[r²SCAN+rVV10] C10H20Cl2CuN4O10 (space group P-1): spin splitting between the valence band edges = 0.04 eV, energy of the other spin channel's band edge above the conduction band minimum = 1.75 eV
[r²SCAN] AuSc4N3 (space group P63/mmc): formation energy from the elements = -1.77 eV/atom
[r²SCAN+rVV10] K2GeSe4 (space group P21/c): effective mass of holes along c* = 2.0 m₀, m_h* along b = 4.6 m₀, hole effective mass along [100] = 8.6 m₀
[r²SCAN+U] CePb2RbBr8 (space group P2/m): NN Ce–Br separation = 2.91 Å, NN Pb–Br separation = 2.96 Å, NN Rb–Br separation = 3.33 Å
[r²SCAN] LaMnNi4 (space group Cmmm): bare Drude plasma energy = 3.90 eV, minimum unscreened plasma energy over polarizations = 3.61 eV, position of the lowest plasmon resonance = 8.34 eV, −Re(ε)/Im(ε) at a wavelength of 633 nm = 0.19, solar-weighted absorptance of an optically thick sample = 39 %, luminous transmittance of a 10 nm thick film = 23 %
[HSE] Li2FeSiO4 (space group Pnma): theoretical band-gap energy = 3.74 eV
[r²SCAN] ZnCaSr (space group P4/mmm): color coordinate L* = 88, CIELAB a* = -3, CIELAB b* = 15, chroma C* = 16
[r²SCAN] Ti3La2O9 (space group P-1): hole effective mass at 2° from the a axis = 2.3 m₀, hole effective mass at 16 degrees from the direction perpendicular to the ab plane = 4.5 m₀, effective hole mass at 4 degrees from the direction perpendicular to the a–c plane = 27 m₀